Computed values

When the reaction Ru(C6H6)(chd·H)* + H2 → RuH(C6H6)* + chd·H2 on amorphous HfO2 with 6.7 OH per nm², carrying the product of O-H* + Ru(C6H6)(chd) → O-Ru(C6H6)(chd·H)* (1.19 nm² cell, gas at 10 Pa) is calculated with transition-state theory on ωB97M-V//r²SCAN+rVV10 (remark: not checked against measurements; a lower path may exist; one patch of a glass that a learned potential made; other bonds change too), the base-10 logarithm of the per-site net rate in s⁻¹ at 150 °C, assuming no competing reactions is -4.1, the base-10 logarithm of the per-site net rate in s⁻¹ at 250 °C, assuming no competing reactions is -2.7, the base-10 logarithm of the per-site net rate in s⁻¹ at 350 °C, assuming no competing reactions is -1.7 and the base-10 logarithm of the per-site net rate in s⁻¹ at 450 °C, assuming no competing reactions is -1.0.